[DFT-PBEsol] W4MoN5 [P-6m2]: cell parameter a = 2.846 angstrom, lattice parameter c = 14.36 angstrom, D_calc = 14.86 g/cc, avg. NN distance r_NN = 2.172 angstrom, minimum first-shell distance around W = 2.148 angstrom, maximum distance from W to its first-shell neighbors = 2.187 angstrom